Calculated properties

formula	symmetry	case	theory	remark	magnetic moment [Bohr magnetons per atom]
TiBiFe2O6	R3, no. 146	+4.5% (0001) biaxial strain, out-of-plane dimension fixed	GGA-PBE	-	0.00
Ca3FeGe2O8	C2/c, no. 15	-	PBE+U	-	0.29
Fe2CoPt	Cmcm, no. 63	under +4.5% shear between [010] and [100]	r2SCAN meta-GGA	-	2.02
La3FeAl2O9	P4/mmm	-2% biaxial strain in the (001) plane	GGA-PBEsol	doubtful	0.16
MnVSb2	P-3m1, no. 164	-	DFT-LDA	-	1.01
Fe3AlH	Pm-3m, no. 221	ε_[110] = -0.8%, uniaxial	GGA-PBEsol	-	1.22
Cu2CoSnSe4	C2	+3% biaxial strain in the (001) plane	GGA-PBEsol	-	0.00
CrNbN2	P4/mmm	+1.6% uniaxial strain along [001]	GGA-PBEsol	-	0.58
Fe5Rh4Cu	P4/m	-	SCAN	-	2.02
Fe4STe3	Pmm2, no. 25	-	r2SCAN meta-GGA	-	1.20
PtCo3SiS2	R-3m, no. 166	-	GGA-PBEsol	-	0.36
Co2CuAl	P-6m2, no. 187	-	WC	-	0.57